First-principles data

Formula & Case & Method & Remark & Removal energy (at the easiest site found, with any ligands taken from the surface) [eV] \\
\hline
H-terminated Ge(110) (one H per top Ge atom) with 4.4 H per nm² replaced by Cl & removal of one surface atom as GeCl(g), 1.36 nm² supercell & RPBE//r2SCAN+rVV10 & not checked against measurements; an upper bound & 2.79 \\
4H-SiC(11-20) with 3.7 HF nm⁻² adsorbed on the initially clean surface & removal of one surface atom as SiF(g), 1.07 nm² supercell & r2SCAN+rVV10 & not checked against measurements; an upper bound & 9.68 \\